Computed values

holmium tetraboride [P4/mbm, No. 127], holes | r2SCAN + spin-orbit coupling (remark: The undoped crystal's own electrons and holes change the coefficient by 10 μV/K or more up to 10²¹ per cm³ at 300 K, up to 10²¹ at 600 K and up to 10²¹ at 900 K, and the second set's often at heavier doping and lower temperature too. Those values hang on the overlap, and on giving electrons and holes the same relaxation time. r2SCAN can close a real gap) | Seebeck coefficient at 300 K and a carrier concentration of 1e+18 cm⁻³ 2 μV K⁻¹ | Seebeck coefficient at 300 K and a carrier concentration of 1e+19 cm⁻³ 2 μV K⁻¹ | Seebeck coefficient at 300 K and a carrier concentration of 1e+20 cm⁻³ 2 μV K⁻¹ | Seebeck coefficient at 300 K and a carrier concentration of 1e+21 cm⁻³ 2 μV K⁻¹
strontium aluminosilicate [P-3c1, No. 165], holes | HSE06 + spin-orbit coupling | Seebeck coefficient at 300 K and a carrier concentration of 1e+18 cm⁻³ 679 μV K⁻¹ | Seebeck coefficient at 300 K and a carrier concentration of 1e+19 cm⁻³ 481 μV K⁻¹ | Seebeck coefficient at 300 K and a carrier concentration of 1e+20 cm⁻³ 285 μV K⁻¹ | Seebeck coefficient at 300 K and a carrier concentration of 1e+21 cm⁻³ 103 μV K⁻¹
strontium magnesium tungstate [Fm-3m, No. 225], n-type conduction | HSE06 + spin-orbit coupling | Seebeck coefficient at 300 K and a carrier concentration of 1e+18 cm⁻³ -714 μV K⁻¹ | Seebeck coefficient at 300 K and a carrier concentration of 1e+19 cm⁻³ -516 μV K⁻¹ | Seebeck coefficient at 300 K and a carrier concentration of 1e+20 cm⁻³ -318 μV K⁻¹ | Seebeck coefficient at 300 K and a carrier concentration of 1e+21 cm⁻³ -129 μV K⁻¹
SrBiO<sub>3</sub> [R-3c, No. 167], holes | HSE06 + spin-orbit coupling | Seebeck coefficient at 300 K and a carrier concentration of 1e+18 cm⁻³ 5 μV K⁻¹ | Seebeck coefficient at 300 K and a carrier concentration of 1e+19 cm⁻³ 5 μV K⁻¹ | Seebeck coefficient at 300 K and a carrier concentration of 1e+20 cm⁻³ 4 μV K⁻¹ | Seebeck coefficient at 300 K and a carrier concentration of 1e+21 cm⁻³ 3 μV K⁻¹
SrGa<sub>2</sub>Se<sub>2</sub>S<sub>2</sub> [Cccm, No. 66], n-type conduction | r2SCAN + spin-orbit coupling | Seebeck coefficient at 300 K and a carrier concentration of 1e+18 cm⁻³ -389 μV K⁻¹ | Seebeck coefficient at 300 K and a carrier concentration of 1e+19 cm⁻³ -200 μV K⁻¹ | Seebeck coefficient at 300 K and a carrier concentration of 1e+20 cm⁻³ -70 μV K⁻¹ | Seebeck coefficient at 300 K and a carrier concentration of 1e+21 cm⁻³ -34 μV K⁻¹
Ba3SrGe2 [Ibam], electrons | r2SCAN + spin-orbit coupling (remark: The undoped crystal's own electrons and holes change the coefficient by 10 μV/K or more up to 10¹⁸ per cm³ at 300 K, up to 10¹⁹ at 600 K and up to 10²⁰ at 900 K, and the second set's often at heavier doping and lower temperature too. Those values hang on the gap, and on giving electrons and holes the same relaxation time. r2SCAN usually makes a gap too narrow. HSE06 gives these bands a gap of 0.24 eV) | Seebeck coefficient at 300 K and a carrier concentration of 1e+18 cm⁻³ -189 μV K⁻¹ | Seebeck coefficient at 300 K and a carrier concentration of 1e+19 cm⁻³ -116 μV K⁻¹ | Seebeck coefficient at 300 K and a carrier concentration of 1e+20 cm⁻³ -44 μV K⁻¹
ZnAl<sub>2</sub>Se<sub>2</sub>S<sub>2</sub> [C2, No. 5], n-type conduction | r2SCAN + spin-orbit coupling | Seebeck coefficient at 300 K and a carrier concentration of 1e+18 cm⁻³ -346 μV K⁻¹ | Seebeck coefficient at 300 K and a carrier concentration of 1e+19 cm⁻³ -164 μV K⁻¹ | Seebeck coefficient at 300 K and a carrier concentration of 1e+20 cm⁻³ -56 μV K⁻¹
MgGaAlTe<sub>4</sub> [I-4, No. 82], n-type conduction | HSE06 + spin-orbit coupling | Seebeck coefficient at 300 K and a carrier concentration of 1e+18 cm⁻³ -361 μV K⁻¹ | Seebeck coefficient at 300 K and a carrier concentration of 1e+19 cm⁻³ -176 μV K⁻¹ | Seebeck coefficient at 300 K and a carrier concentration of 1e+20 cm⁻³ -54 μV K⁻¹
BaCu<sub>3</sub>InS<sub>4</sub> [Ama2, No. 40], holes | r2SCAN + spin-orbit coupling (remark: The undoped crystal's own electrons and holes change the coefficient by 10 μV/K or more up to 10¹⁸ per cm³ at 900 K, and the second set's often at heavier doping and lower temperature too. Those values hang on the gap, and on giving electrons and holes the same relaxation time. r2SCAN usually makes a gap too narrow. HSE06 gives these bands a gap of 2.03 eV) | Seebeck coefficient at 300 K and a carrier concentration of 1e+18 cm⁻³ 604 μV K⁻¹ | Seebeck coefficient at 300 K and a carrier concentration of 1e+19 cm⁻³ 407 μV K⁻¹ | Seebeck coefficient at 300 K and a carrier concentration of 1e+20 cm⁻³ 219 μV K⁻¹ | Seebeck coefficient at 300 K and a carrier concentration of 1e+21 cm⁻³ 62 μV K⁻¹
MgZnTe2 [P3m1], electrons | r2SCAN + spin-orbit coupling | Seebeck coefficient at 300 K and a carrier concentration of 1e+18 cm⁻³ -254 μV K⁻¹ | Seebeck coefficient at 300 K and a carrier concentration of 1e+19 cm⁻³ -95 μV K⁻¹ | Seebeck coefficient at 300 K and a carrier concentration of 1e+20 cm⁻³ -27 μV K⁻¹
Hg<sub>2</sub>As<sub>3</sub>Br [C2/c, No. 15], n-type conduction | r2SCAN + spin-orbit coupling | Seebeck coefficient at 300 K and a carrier concentration of 1e+18 cm⁻³ -468 μV K⁻¹ | Seebeck coefficient at 300 K and a carrier concentration of 1e+19 cm⁻³ -276 μV K⁻¹ | Seebeck coefficient at 300 K and a carrier concentration of 1e+20 cm⁻³ -115 μV K⁻¹ | Seebeck coefficient at 300 K and a carrier concentration of 1e+21 cm⁻³ -31 μV K⁻¹
SrZnF4 [I41/a], electrons | HSE06 + spin-orbit coupling | Seebeck coefficient at 300 K and a carrier concentration of 1e+18 cm⁻³ -419 μV K⁻¹ | Seebeck coefficient at 300 K and a carrier concentration of 1e+19 cm⁻³ -227 μV K⁻¹ | Seebeck coefficient at 300 K and a carrier concentration of 1e+20 cm⁻³ -75 μV K⁻¹